Simulation summary

Compound; Symmetry; Case; Method; Remark; Result
BaSrFeO4; No. 63; neutral H interstitial (H_i), 28-atom supercell; r2SCAN; -; maximum displacement of a host atom from its unrelaxed position 0.500 angstrom
B5N3P2; No. 160; -; LDA; -; calculated energy separation between the highest filled and lowest empty states 0.000 eV
AgGa6; No. 123; neutral vacancy on the Ga sublattice (V_Ga) (12-fold site), supercell of 28 atoms, under gallium-rich conditions; SevenNet-l3i5 (machine-learned potential); -; ΔE_f 0.13 eV
Ba2Mg6Ga3; No. 157; Sn at the Ga position (Sn_Ga), sublattice concentration 1/9; PBEsol; -; ΔE_sub -0.74 eV
KTcO3 (001) surface; No. 11; 6.5 Å thin film; r2SCAN; -; ionization energy 3.74 eV
MnAu5Cu; No. 123; neutral vacancy on the Mn sublattice (V_Mn), 28-atom supercell; HISS; -; "density of states within about 0.4 eV of the Fermi energy 0.184 states/eV per atom; spin polarisation in the vicinity of the Fermi level 9.86 %; total magnetic moment per cell 14.78 Bohr magnetons; largest single-site spin moment (m_max) 4.653 Bohr magnetons"
InGa3N2As2; No. 160; Si at the N position (Si_N) (next to 3 Ga and 1 In), sublattice concentration 1/8; BLYP; doubtful: it includes the strain energy of another functional's geometry; ΔE_sub -0.38 eV
full-Heusler Co2FeSi; -; Sb at the Si position (Sb_Si), sublattice concentration 1/8; LDA; -; "density of states within about 0.4 eV of the Fermi energy 1.262 states/eV per atom; total magnetic moment per cell 39.32 Bohr magnetons; largest single-site spin moment (m_max) 2.593 Bohr magnetons"